Simulation summary

1. Cu(CH3N(CH2)CH2CH(CH3)O) adsorbed on Al/Cu-terminated θ-CuAl2(101): rev-vdW-DF2 (remark: the surface itself rearranges) Cu–C bond distance in the adsorbate 2.03 Å, longest carbon-nitrogen bond length in the adsorbate 1.51 Å, longest carbon-carbon bond length in the adsorbate 1.54 Å, C–O bond distance in the adsorbate 1.44 Å